Simulation summary

r²SCAN gives NbCo (P2/m, #10) a lattice constant a of 4.647 Å, a unit-cell edge length b of 2.746 Å, a c of 6.795 Å, a calculated density of 9.084 g/cm³, a mean NN distance of 2.584 Å and an average nearest-neighbor distance around Co (CN = 12) of 2.695 Å.
HSE06 gives FePt5Zn4 (P4/mmm) a calculated energy band gap of 0.00 eV.
MS-PBEl predicts that a Be2Ru(10-10) slab (P6_3/mmc, #194) (film thickness 7.5 Å) has a work function of 4.46 eV.
r²SCAN predicts that BaMgBiH (P4/nmm, #129) has a heat of formation of -0.79 eV atom⁻¹.
r²SCAN+D3(BJ) predicts that a two-dimensional (2D) nanosheet of TaWReS6 (Cm, #8) (3-layer stack) has a calculated energy band gap of 0.78 eV.
r²SCANh gives Hf4S3Se4Te (Pm, #6) a calculated width of the largest electronic gap close to EF of 0.642 eV and a calculated HOMO-LUMO energy gap ΔEHL of 0.642 eV.
HSE06+D3(BJ) gives a sheet of Nb3TeI7 (P3m1) (1 layer) a calculated energy band gap of 1.38 eV.
LDA gives TaTe4I (P-1) (remark: doubtful: it includes the strain energy of another functional's geometry) a heat of formation of -0.33 eV atom⁻¹.
GGA-PBEsol gives Al substituting for Ni in FePtNi2 (P4/mmm) (1 in 16) a lattice constant a of 3.644 Å, a c of 3.630 Å, an average bond length at the dopant site (12 nearest neighbors) of 2.599 Å and a change in cell volume per atom of 0.693 %.
r²SCAN+D3(BJ) gives a SrAgBiSe3(010) slab (P2_1/m, #11) (film thickness 10.4 Å) an ionization potential of 5.57 eV.
GGA-PBEsol gives a neutral In-on-Al antisite (site 1 of 4) in InAl2Sb3 (Pm) (48-atom cell, from the pure elements) a defect formation enthalpy ΔHf of 0.15 eV.
MS1 predicts that a neutral Se vacancy (V_Se) (6-fold site) in Ca6YSe8 (Fm-3m, #225) (30-site supercell, all Δμ = 0 relative to the elemental phases) (remark: doubtful: it includes the strain energy of another functional's geometry) has a defect formation enthalpy ΔHf of 1.50 eV.
BEEF-vdW gives HfZr2PdNiCuAl3 (Pm, #6) a density of states N(E) averaged over approximately EF ± 0.4 eV of 0.646 states/eV per atom and an enthalpy of mixing ΔH_mix from the P-6 end members Zr3PdNiCuAl3 and Hf3PdNiCuAl3 of -0.655 meV per atom.
GGA-PBEsol predicts that a Ni5Cu4(001) slab (I4/mmm, #139) (film thickness 5.2 Å) has a specific surface energy of 2.34 J/m^2.
HSE06 predicts that a Nb2Co3Sn(10-10) slab (P6_3/mmc, #194) (film thickness 12.9 Å) has a density of states N(E) averaged over approximately EF ± 0.2 eV of 0.619 states/eV per atom.
GGA-PBEsol predicts that a neutral Zn antisite on the Co site (Zn_Co) in CoZnO2 (Pc, #7) (32-atom simulation cell) has a mean outward relaxation of the nearest neighbours around the defect of 0.025 Å and a largest displacement of a host atom of 0.057 Å.